First-principles data

Formula  Symmetry  Case  Functional  Result  experiment
CsLiS  P4/nmm  (001) surface  r2SCAN+rVV10  γ_surf 0.2 J m-2  -
BaLuHO₂  No. 74  -  HISS  calculated electronic band gap at the HISS level 4.69 eV; calculated excess of the smallest direct bandgap over the fundamental bandgap at the HISS level 0.59 eV  -
ordered SrSe₀.₅S₀.₅  No. 166  -  r2SCAN  cell volume per atom 29 Å^3/atom  -
Sr12AuTa7O32  P1  -  HSE06  total magnetic moment per atom 0.0 μB per atom  -
Zr5Ge3O  P63/mcm  -  PBEsol  shear modulus μ 96 GPa; Young's modulus 239 GPa  -
Mo₂ReGeSi₅  No. 107  -  r2SCAN  cell volume per atom 14 Å^3/atom  -
AgHgCd₃₅Te₂₄Se₁₂  No. 115  no spin  r2SCAN+rVV10  crystallographic density Dx 5.84 g/cc; cohesive energy per atom 2.49 eV per atom; D(EF) 0.091 per eV per atom  -
MgMn2Si4O12  P-1  -  r2SCAN+U+rVV10  bulk modulus 66 GPa  -
ZnIn2As2Te  P3m1  (11-20) surface  r2SCAN+rVV10  VBM depth below vacuum 5.2 eV  -
Mn(H2PO4)2  C2/c  scheme: MBD-FI, parts: layers  HSE06+MBD-FI (on r2SCAN+U+rVV10's structures)  exfoliation energy E_exf from HSE06 with the MBD-FI dispersion correction 13.5 meV Å⁻²  -
ordered HfTaCuGeSi₂Se₀.₅S₀.₅  No. 99  -  r2SCAN  bulk modulus 145 GPa  -
Ta8WN15  C2/m  no spin  r2SCAN  cell volume per atom 13 Å^3/atom  -
Sr4Hf3O10  I4/mmm  (110) surface  r2SCAN  γ_surf 1.2 J m-2  -
LaAlP2  Pnma  -  DD-r2SCANH with spin-orbit coupling  bandgap difference (lowest direct − fundamental, DD-r2SCANH) 0.26 eV  -
Ta7W  Im-3m  -  r2SCAN+rVV10  total magnetic moment per atom 0.0 μB per atom  -
La2SnSb2Te3  P4/nmm  -  PBEsol  bulk modulus 57 GPa  -
intermetallic Ta₂PtAl₃  No. 194  -  r2SCAN  mean formation energy of a set of vacancies 2.55 eV  -
Ba₃SnSi₃Se(310) surface  No. 9  -  r2SCAN+rVV10  γ_surf 0.7 J m-2  -
tungsten oxide WO₃  No. 1  -  r2SCAN  crystallographic density Dx 5.88 g/cc; energy relative to competing phases 482 meV atom⁻¹; cohesive energy per atom 5.95 eV per atom  WO3 (P21/c): cohesive energy = 2439.8 kJ/mol (enthalpy of atomisation at 298.15 K); WO3 (monoclinic, P21/c): density = 7.2 g/cm³
copper cadmium oxide Cu₂CdO₄  No. 13  -  r2SCAN  shear modulus μ 26 GPa; Young's modulus 71 GPa  -
ZnHfN2  P3m1  -  a fit to the RPA's screening (on r2SCAN's bands)  range-separation parameter 1.46 Å⁻¹  -
aluminum chromium oxide AlCrO₃  No. 155  -  r2SCAN  shear modulus μ 147 GPa; Young's modulus 369 GPa  -
manganese iron silicide MnFeSi₂  No. 4  -  r2SCAN  shear modulus μ 118 GPa; Young's modulus 294 GPa  -
Ti2IrIn  P4/nmm  -  PBEsol  formation energy per atom -0.5 eV per atom  -
K2Na13  P42/mnm  (301) surface  r2SCAN  vacuum work function 2.5 eV  -
intermetallic ScSn  No. 63  -  r2SCAN  shear modulus μ 32 GPa; Young's modulus 85 GPa  -
MgNi2O4  Pmma  -  r2SCAN+U  total magnetic moment per atom 0.0 μB per atom  -
CuGeAsS  No. 160  -  HSE06  calculated direct gap Eg^dir 0.34 eV; calculated electronic band gap Eg with SOC included 0.34 eV; crystallographic density Dx 4.97 g/cc; energy relative to competing phases -32 meV atom⁻¹  -
Li6Be2O5  P-1  -  r2SCAN  shear modulus μ 58 GPa; Young's modulus 142 GPa  -
YTa₂O₅N  No. 62  -  r2SCAN  cell volume per atom 12 Å^3/atom  -
GaOCl  No. 29  -  HSE06+D3  calculated direct gap Eg^dir 4.37 eV; calculated electronic band gap Eg with SOC included 4.36 eV; crystallographic density Dx 3.42 g/cc; energy relative to competing phases 1 meV atom⁻¹  -
hafnium molybdenum oxide HfMo₂O₈  No. 126  -  r2SCAN  bulk modulus 54 GPa  -